HSE06 predicts that magnesium selenate (MgSeO₄) (Pnma, No. 62) has a calculated width of the largest electronic gap close to EF of 5.749 eV and a calculated HOMO-LUMO gap of 5.749 eV. HSE06 gives Ta2VMoC2 (P3m1) an electronic DOS in a window of about ±0.4 eV centered on the Fermi energy of 0.340 states/eV per atom. PET-OMat-S (machine-learned potential) predicts that Fe6AlGaSi4 (P6/mmm) has a V/N of 13.5 Å³/atom. PBEsol gives CdAgCuGeTe₄ (C2, No. 5) a density of 6.084 g/cm^3, a mean nearest-neighbor separation of 2.609 Å, a mean nearest-neighbour (NN) distance of copper for a coordination number of 4 of 2.535 Å and a mean nearest-neighbour (NN) distance of silver for a coordination number of 4 of 2.722 Å. HSE06 gives CoIr(0001) (R3̄m, No. 166) (8.3 Å slab) a calculated energy band gap of 0.00 eV. HSE06 predicts that Hg₂PoTe (P4/mmm, No. 123) has an electronic DOS in a window of about ±0.4 eV centered on the Fermi energy of 0.448 states/eV per atom and an energy of mixing ΔE_mix (reference states: HgPo and HgTe, both in space group Fm3̄m) of 4.786 meV atom⁻¹. r2SCAN+D3(BJ) gives SiGeBi₂Te₆ (P31m, No. 157) a calculated energy band gap of 0.79 eV. HSE06 predicts that a (001) slab of uranium dodecaboride (UB₁₂) (Fm3̄m, No. 225) (3.7 Å slab) (remark: doubtful: it includes the strain energy of another functional's geometry) has a surface energy per unit area of 4.08 J/m2.